{"formula": "bare α-Al2O3(0001)", "case": "ligand transfer O* + NbF5 → O-NbF4* + F*, which hands F to a top Al atom (originally bonded to 3 O), 1.37 nm² cell", "xc": "r2SCAN+rVV10", "product-state length of the new F-Al bond [Å]": 1.65, "product-state length of the new Nb-O bond [Å]": 1.88}